Calculated properties

## vacuum-separated Hf0.5Zr0.5O2 (001) slab containing 6 cation layers and constructed from the monoclinic structure (space group P21/c), Hf and Zr in alternate planes, 2×1 cell, bare, doped with 1 Ce for Hf per 53 Å² cell, dopants in the outermost cation layer at the face with the lower vacuum level before doping
PBEsol on r2SCAN+rVV10 geometries results
remark: the same calculation in r2SCAN+rVV10 missed its lab check
segregation energy per Ce atom from the film center, negative if favored: -0.966 eV per Ce